{"formula": "Ga dangling bond back-bonded to three N atoms near the interface of SiO2 on the polar faces of GaN", "case": "0.7 Å into the GaN from interface 1, the Ga face, (0001), of GaN against SiO2, total charge +1, reaction: Ga-H + H on an anion → bare Ga + H2", "xc": "HSE06 hybrid DFT", "remark": "one path at one site in one model; an end point may not be fully relaxed; r2SCAN's zero-point terms may not suit the hybrids; not checked against measurements", "saddle-point energy referenced to the lone neutral dangling bond, a free H2 molecule and a hole at the GaN VBM [eV]": -3.00}